When orthorhombic Tl₂UF₆ (space group Immm) is calculated with r2SCAN+U, the bulk elastic modulus is 43 GPa.

When rhombohedral La₆UO₁₂ (space group R3̄) is calculated with r²SCAN, the bulk elastic modulus is 127 GPa.

When monoclinic Y₂MgCoO₆ (space group P2₁/c) is calculated with r2SCAN+U, the bulk elastic modulus is 180 GPa.

When monoclinic C₆H₁₄AgClN₂O₄ (space group P2₁/m) is calculated with r2SCAN+rVV10, the bulk elastic modulus is 17 GPa.